Computed values

RhAl (Pm-3m), Ru on Al's site at the antiphase boundary on (110), with a shift of 1/2[1-11], after sliding sideways from the ideal structure / r2SCAN / Bader charge of Ru at the site nearest the fault plane -0.19 e / nearest-neighbor distance of Ru on the site nearest the fault plane 2.535 Å / Q_Bader(Ru), far from the fault 0.12 e / shortest interatomic distance to Ru at a site far from the fault 2.629 Å / relaxation volume far from the fault 4.5 Å^3
baddeleyite-type HfO₂, complex formed by an O monovacancy and Si replacing Hf, O site (3 × Hf, 2.04–2.14 Å) + O site (4 × Hf, 2.14–2.25 Å), q = +2 / r2SCAN / O Bader charge (one atom, 0.4 Å from the defect center) -1.52 e / Hf Bader charge (one atom, 2.3 Å from the defect center) 2.63 e / O Bader charge (one atom, 2.3 Å from the defect center) -1.49 e / O Bader charge (one atom, 2.5 Å from the defect center) -1.49 e / O Bader charge (one atom, 2.6 Å from the defect center) -1.28 e / O Bader charge (one atom, 2.7 Å from the defect center) -1.51 e
aqueous cleavage of the Si-N bond of Si(NH2)3-NHSiH3 (a cluster model of silicon nitride) by H2O2 (keeping its O-O bond), 1 M etchant, 3 more waters treated explicitly, associative channel / ωB97M-V/C-PCM//B3LYP-D4 (remark: this method missed its lab check) / G_rel of the reactant complex (RC) at 25 °C, with the infinitely separated reactants set to zero 22.3 kJ/mol / ΔG‡(TS1) vs. separated reactants (Si–O formation, 25 °C) 62.3 kJ/mol / ΔG for forming the first intermediate, an adduct, from the separate reactants at 25 °C 3.6 kJ/mol / free energy of the hydrogen-transfer transition state TS2 with respect to the isolated reactants at 25 °C 48.8 kJ/mol / Gibbs free energy of the second intermediate (adduct) relative to the separated reactants at 25 °C 40.8 kJ/mol / Gibbs free energy of TS3 (Si-N bond cleavage) relative to the separated reactants at 25 °C 46.1 kJ/mol
amorphous Al₂O₃ surface with an OH density of 7.2 nm⁻², reaction O-H* + Mo(NtBu)2(NMe2)2 → O-Mo(NtBu)2(NMe2)* + HNMe2 (Mo(NtBu)2(NMe2)2 = bis(tert-butylimido)bis(dimethylamido)molybdenum) at a full inhibitor layer of butylphosphonic acid (bound by BuPO3H2 + OH* → PC4H10O3* + H2O; 5.4 per nm²), less one molecule per cell,, lateral cell area: 1.11 nm² / HSE06-D3(BJ)//r²SCAN+rVV10 (remark: not checked against measurements; from a constrained structure, not a true saddle; one patch of a glass that a learned potential made; the reference layer relaxed to a lower form; the slab has a lower form) / transition-state energy relative to the separated reactants 7.97 eV / change in transition-state energy on inhibition, inhibited minus uninhibited, most favourable site on each surface 9.17 eV
pair of neutral Pd and Hf atoms in vacuum, lowest state found, E(AB) − E(A) − E(B) / scalar-relativistic r²SCAN (remark: not checked against measurements; lacks spin-orbit coupling, which matters here) / V(r = 1.8 Å) 0.261 eV / V(r = 2 Å) -2.690 eV / V(r = 2.2 Å) -3.501 eV
TaN (P-6m2), WC-type structure, in biaxial tension in (0001), equal strains in the plane, free along its normal / RPBE (remark: not checked against measurements; in r2SCAN an instability sets in before the peak) / first-peak true stress of the perfect crystal in biaxial tension 60.7 GPa / engineering strain at the ideal biaxial strength 20 %
amorphous In-Zn oxide (In:Zn = 5:1), O atom (bonded to 4 In; 3.99 Å from the defect) at interstitial H (charge +1; as a hydroxyl; nearest metals In at 2.6 Å, In at 2.7 Å, In at 2.9 Å, In at 3.0 Å and In at 3.2 Å) / HSE06 on r²SCAN geometries (remark: such values missed their lab check; a learned potential made the glass) / oxygen-17 quadrupolar coupling C_Q 2.58 MHz
polar o-HfO₂ with 6.25% of the cations replaced by Y and 1.56% of the O sites left vacant as compensation, (111)-oriented film, ε = +3% (biaxial), one Hf₃₀Y₂O₆₃ special quasirandom structure, monodomain, x1 along the long cell axis, x3 along P referenced to fluorite / r2SCAN (remark: not checked against measurements; functionals disagree widely) / piezoelectric modulus e33 -2.96 C/m2
gas-phase dissociative electron attachment e⁻ + Al(SiMe3)Cl → AlCl + SiMe3⁻ / PBE0-D3(BJ)//ωB97X-D3(BJ) (remark: not checked against measurements) / reaction threshold energy from thermochemistry at 0 K 0.50 eV
half-monolayer (2×1) phase of O in triply coordinated sites on Mo(110), Sn atom (bonded to 4 N, and to 2 O of the surface) of intact adsorbed Sn(NMe2)4, areal coverage of 0.89 per square nanometer / PBEsol ΔSCF on r²SCAN+rVV10 geometries (remark: not checked against measurements) / core-level Sn 3d5/2 binding-energy shift (relative to Sn bonded to 4 N in gaseous Sn(NMe2)4, after adding the adsorbate-free surface's work function) -0.23 eV
β-Si₃N₄ (P6₃/m), Sn replacing Si, total magnetization (μB): 1 for q = -1, 0 for q = -2 / DD-r²SCAN (remark: one charge is never the lowest (negative U); it has rearranged away from the named sites; one vibration describes it poorly; such barriers missed their lab check, and real ones can be far lower) / Eb,n (classical, CC diagram, q = -1 before capture) 0.01 eV
LaF3(0001), top La atom (originally bonded to 9 F) carrying 3 I (the surface has 3 F fewer), 1.33 nm² cell / r²SCAN+rVV10 / Bader partial charge on the lanthanum atom 2.28 e / Q_Bader(ligands, total) -2.00 e / outward shift of the La atom 0.06 Å / shortest bond length between the La atom and the surface 2.40 Å / number of bonds anchoring the lanthanum atom to the surface that remain 7
the gas-phase ion-pair formation e⁻ + SnClBr → SnBr⁺ + Cl⁻ + e⁻ / r²SCAN-D4//ωB97X-D3(BJ) (remark: not checked against measurements) / reaction threshold energy from thermochemistry at 0 K 7.52 eV
Σ89 (13 3 0)[001] symmetric tilt grain boundary in bcc W / PBEsol + Landauer transport (remark: the same calculation in r2SCAN missed its lab check) / ASR (area-specific resistance) 0.955 fΩ m² / average reflection probability R 47.8 % / Landauer G/A 0.5000 ×10¹⁵ S/m²
the aqueous cleavage of the Si-Ge bond of SiH(GeH3)F-GeH3 (a cluster model of SiGe) by F⁻, 3 further explicit waters, etchant at 1 mol/L, associative path / LC-ωPBE-D3(BJ)/SMD//B3LYP-D4 (remark: this method missed its lab check; no saddle was found, so a constrained structure stands in for it) / free energy of the Si–O bond-forming transition state TS3 relative to the isolated reactants at 25 °C 65.2 kJ/mol
Ge (Fd3̄m), 90-degree Shockley partial, Burgers vector 1/6⟨112⟩, line along ⟨110⟩, glide plane (111), core structure: glide set, with the single-period reconstruction, dipole array with cores 20 Å apart / r2SCAN (remark: not checked against measurements) / d_min(Ge-Ge) at the core 2.40 Å / maximum Ge–Ge bond length at the dislocation core 2.56 Å